## amorphous InGaZnO4, H atom (neighbours Ga at 1.56 Å (which has 4 O); nearest O at 2.81 and 2.84 Å) at an O vacancy holding one H (charge -1; as H on metal; the missing O was bonded to 2 Ga and 1 Zn; nearest metals Ga at 1.9 Å, Zn at 2.5 Å, Ga at 2.9 Å, Ga at 3.1 Å and In at 3.6 Å)
HSE06 on r2SCAN geometries results
remark: such values missed their lab check, which had only other elements; a learned potential made the glass; metals trap two of the electrons, and in HSE06 such forms are almost never as stable as charge +1; includes a lasting rearrangement of the glass
quadrupolar coupling C_Q(²H): 0.075 MHz
asymmetry parameter of the nuclear quadrupole interaction: 0.01